PBEsol predicts that a Ti-for-Sn substitution (Ti_Sn) in tetragonal RuSn2 (I4/mcm, #140) (1 in 16) has a substitutional energy of -0.31 eV.
HSE06 predicts that an Ag-for-Ni substitution (Ag_Ni) (9-fold site) in trigonal GdNiZn (P31m, #157) (1 in 9) (remark: doubtful: it includes the strain energy of another functional's geometry) has a substitutional energy of 0.46 eV.
HSE06 gives Co substituting for Mn in CuMn2S4 (I41/amd) (1 in 8) (remark: doubtful: the cells may differ in a second way, such as a distortion that only some of them made, so their differences needn't come from the stated change) a substitutional energy of 0.43 eV.
HSE06 gives an Au-for-Mg substitution (Au_Mg) (next to 4 Ag and 4 Mg) in cubic Mg2LaAg (F-43m, #216) (1 in 16) a substitutional energy of -0.25 eV.
r2SCAN gives Al substituting for Ga (7-fold site) in Ba4Ga2O (P21/m) (1 in 8) a substitutional energy of 0.48 eV.
SevenNet-l3i5 (machine-learned potential) gives a Mg-for-Bi substitution (Mg_Bi) in monoclinic Na2YBiTe4 (P2/m, #10) (1 in 4) a substitutional energy of -1.10 eV.
SevenNet-l3i5 (machine-learned potential) gives a Cl-for-N substitution (Cl_N) in pyrite-type SiN2 (1 in 16) a substitutional energy of 3.64 eV.
optB86b-vdW gives S substituting for As (site 4 of 4) in Al7P3As4 (P1) (1 in 8) (remark: doubtful: it includes the strain energy of another functional's geometry) a substitutional energy of -0.11 eV.
r2SCAN gives a Ge-for-Al substitution (Ge_Al) in tetragonal CoAl2S4 (I4_1/amd, #141) (1 in 8) (remark: not the ground state) a substitutional energy of 2.81 eV.
PET-OMat-S+D3(BJ) (machine-learned potential) predicts that a Pb-for-Ge substitution (Pb_Ge) in tetragonal GeSe2 (I-42d, #122) (1 in 10) (remark: doubtful: it relaxed to a cell whose proportions differ from the given one's by over 8%) has a substitutional energy of 0.74 eV.
r2SCAN gives a Zn-for-Ge substitution (Zn_Ge) (site 3 of 3) in triclinic CaGe2O5 (1 in 8) a substitutional energy of 4.60 eV.
AM05 gives Ti substituting for V in VTa4NbC6 (P3m1) (1 in 4) (remark: doubtful: it includes the strain energy of another functional's geometry) a substitutional energy of -1.14 eV.